DFT results

## CoNaAsO₄ in No. 4
PBE results
average volume per atom: 15.7 Å³/atom

## OsNaO₃ in No. 167
r2SCAN results
crystal density: 7.95 g/cc
formation energy ΔEcp relative to the most competing phases: 6 meV atom⁻¹
atomisation energy per atom: 4.98 eV per atom